First-principles data

Formula, Space group, Case, Functional, Result, measured
La₄Si₂PO₈Cl, Pnma, -, r2SCAN+rVV10, density 5.22 g/cm³; energy above competing phases 36 meV/atom; cohesive energy 6.69 eV/atom, -
Ti11Mo5N15, P4mm, -, DFT-PBEsol, density 6.75 g/cm³; energy above competing phases 55 meV/atom; states at Fermi level 0.36 per eV per atom, -
Ir₂Os, I4/mmm, -, r2SCAN+rVV10, density 22.67 g/cm³; energy above competing phases -4 meV/atom; cohesive energy 7.93 eV/atom; states at Fermi level 0.74 per eV per atom, -
HfPu₂Ba₄O₁₀, P2₁/c, -, r2SCAN+rVV10, density 8.07 g/cm³; energy above competing phases 21 meV/atom; cohesive energy 6.44 eV/atom, -
RhNi₂Y₃Sb₃, Imm2, -, DFT-r2SCAN, density 7.19 g/cm³; energy above competing phases 26 meV/atom; cohesive energy 4.87 eV/atom; states at Fermi level 0.45 per eV per atom, -
TiSc₄N₄, I4/m, -, DFT-r2SCAN, density 4.26 g/cm³; energy above competing phases 69 meV/atom; cohesive energy 6.32 eV/atom; states at Fermi level 0.34 per eV per atom, -
Nb₄CsO₁₀, P-1, -, DFT-r2SCAN, density 4.11 g/cm³; energy above competing phases 26 meV/atom; cohesive energy 6.48 eV/atom; states at Fermi level 0.15 per eV per atom, -
IrCo₂Ge₃As₃, Pc, -, DFT-r2SCAN, density 8.72 g/cm³; energy above competing phases 80 meV/atom; cohesive energy 4.28 eV/atom; states at Fermi level 0.20 per eV per atom, -
CuBO2, I-42d, -, r2SCAN+U, density 5.48 g/cm³; energy above competing phases 155 meV/atom, -
Au₄Li₂Cs, P4/mmm, -, DFT-PBEsol, density 10.43 g/cm³; energy above competing phases 49 meV/atom; states at Fermi level 0.22 per eV per atom, -
Sc₆SeS₅, C2/m, -, DFT-r2SCAN, density 3.88 g/cm³; energy above competing phases 31 meV/atom; cohesive energy 5.51 eV/atom; states at Fermi level 0.47 per eV per atom, -
ordered Sn₀.₅Ge₀.₅Se₀.₅S₀.₅, Pmc2₁, -, optB86b-vdW, density 5.28 g/cm³; energy above competing phases 3 meV/atom, -
Cd₂Cs₂O₃, P2₁/c, -, SCAN, density 6.22 g/cm³, -
LiBO₂, I-42d, -, DFT-r2SCAN, density 2.89 g/cm³; energy above competing phases -17 meV/atom; cohesive energy 5.89 eV/atom, LiBO2 (P21/c): density 2.18 g/cm³
AlCo₃Fe₂, P-3m1, -, DFT-r2SCAN, density 7.67 g/cm³; energy above competing phases -4 meV/atom; cohesive energy 4.86 eV/atom; states at Fermi level 0.18 per eV per atom, -
W₁₆C₁₆H, Fmm2, spin-restricted, DFT-r2SCAN, density 15.51 g/cm³; cohesive energy 7.78 eV/atom; states at Fermi level 0.089 per eV per atom, -